C<sub>15</sub>H<sub>22</sub>AlNO (P-1, no. 2) | r²SCAN+rVV10 | single-crystal elastic constant C24: 0.1 GPa | single-crystal elastic constant C25: 0.0 GPa | single-crystal elastic constant C26: 1.2 GPa | single-crystal elastic constant C34: -2.4 GPa | single-crystal elastic constant C35: -0.1 GPa | single-crystal elastic constant C36: 1.5 GPa
V<sub>3</sub>Mo<sub>3</sub>Ge<sub>2</sub> (R32, no. 155) | r²SCAN | single-crystal elastic constant C11: 392 GPa | single-crystal elastic constant C12: 143 GPa | single-crystal elastic constant C13: 152 GPa | single-crystal elastic constant C33: 382 GPa | single-crystal elastic constant C44: 137 GPa | single-crystal elastic constant C14: 17.4 GPa
Li<sub>7</sub>Sn<sub>3</sub> (P2<sub>1</sub>/m, no. 11) | r²SCAN | single-crystal elastic constant C11: 59.6 GPa | single-crystal elastic constant C12: 19.8 GPa | single-crystal elastic constant C13: 17.6 GPa | single-crystal elastic constant C22: 79.3 GPa | single-crystal elastic constant C23: -7.0 GPa | single-crystal elastic constant C33: 88.0 GPa
MnC₆O₆N₂H₆S₂F₆ (P1̄) | r²SCAN+U+rVV10 | single-crystal elastic constant C44: 3.3 GPa | single-crystal elastic constant C55: 9.7 GPa | single-crystal elastic constant C66: 16.9 GPa | single-crystal elastic constant C14: -0.2 GPa | single-crystal elastic constant C15: -0.2 GPa | single-crystal elastic constant C16: 3.4 GPa
TiTeSe (P3m1, no. 156) | r²SCAN+rVV10 | single-crystal elastic constant C11: 95.9 GPa | single-crystal elastic constant C12: 22.9 GPa | single-crystal elastic constant C13: 12.3 GPa | single-crystal elastic constant C33: 39.0 GPa | single-crystal elastic constant C44: 12.9 GPa | single-crystal elastic constant C14: -4.3 GPa
La<sub>2</sub>Mo<sub>2</sub>O<sub>7</sub> (I4<sub>1</sub>/a, no. 88) | r²SCAN+U | single-crystal elastic constant C11: 292 GPa | single-crystal elastic constant C12: 126 GPa | single-crystal elastic constant C13: 133 GPa | single-crystal elastic constant C33: 276 GPa | single-crystal elastic constant C44: 85.9 GPa | single-crystal elastic constant C66: 75.8 GPa
ScZrPd (P4mm) | r²SCAN | single-crystal elastic constant C11: 164 GPa | single-crystal elastic constant C12: 63.2 GPa | single-crystal elastic constant C13: 88.8 GPa | single-crystal elastic constant C33: 114 GPa | single-crystal elastic constant C44: 52.0 GPa | single-crystal elastic constant C66: 35.9 GPa
BaBi2O4 (C2/m) | r²SCAN+rVV10 | single-crystal elastic constant C44: 22.1 GPa | single-crystal elastic constant C55: 18.1 GPa | single-crystal elastic constant C66: 12.4 GPa | single-crystal elastic constant C15: 4.7 GPa | single-crystal elastic constant C25: 2.2 GPa | single-crystal elastic constant C35: 8.0 GPa
Rh<sub>2</sub>PdB<sub>2</sub> (Cc, no. 9) | r²SCAN | single-crystal elastic constant C46: -9.4 GPa
Sc<sub>3</sub>Ag<sub>4</sub>Al<sub>2</sub> (C2/m, no. 12) | r²SCAN | single-crystal elastic constant C46: -10.6 GPa
SrIrPdGe<sub>2</sub> (P4/nmm, no. 129) | r²SCAN | single-crystal elastic constant C11: 166 GPa | single-crystal elastic constant C12: 76.2 GPa | single-crystal elastic constant C13: 104 GPa | single-crystal elastic constant C33: 156 GPa | single-crystal elastic constant C44: 40.0 GPa | single-crystal elastic constant C66: 11.5 GPa
K3Na(SeO4)2 (C2/c) | r²SCAN | single-crystal elastic constant C44: 17.8 GPa | single-crystal elastic constant C55: 16.3 GPa | single-crystal elastic constant C66: 22.8 GPa | single-crystal elastic constant C15: 2.6 GPa | single-crystal elastic constant C25: 0.6 GPa | single-crystal elastic constant C35: 1.1 GPa